{"formula": "monoclinic HfO₂", "case": "oxygen divacancy (V_O–V_O), at O sites with 3 Hf neighbors (average 2.08 Å) and 3 Hf neighbors (average 2.08 Å), spin moment 1 μB in the +3 charge state and 0 μB in the +2 charge state", "xc": "HSE06 + one-dimensional multiphonon theory", "remark": "the pair isn't bound at some charges; from an extrapolated curve; other routes probably dominate; such values missed their lab check badly, and real capture can be far faster", "direct multiphonon capture cross-section at 300 K (electron capture at charge +3) [cm²]": 3.8e-19, "direct multiphonon capture cross-section at 150 K (electron capture at charge +3) [cm²]": 7.2e-20, "direct multiphonon capture cross-section at 450 K (electron capture at charge +3) [cm²]": 2.2e-18, "direct multiphonon capture coefficient at 300 K (electron capture at charge +3) [cm³/s]": 3.5e-12, "activation energy of the capture cross-section near 300 K (electron capture at charge +3) [eV]": 0.10}
{"formula": "4H-SiC", "sg": "P6₃mc", "case": "magnesium-boron pair (Mg_Si–B_C), hk pair with h on the Si sublattice and k on the C sublattice, net magnetic moment 1 μB when the charge is 0 and 0 μB when it is -1", "xc": "HISS + one-dimensional multiphonon theory with HSE06 coupling", "remark": "one charge is never the lowest (negative U); from an extrapolated curve; near or past the s-wave limit, so it only shows fast capture; such values missed their lab check badly, and real capture can be far faster", "direct multiphonon capture cross-section at 300 K (hole capture at charge -1) [cm²]": 9.9e-14}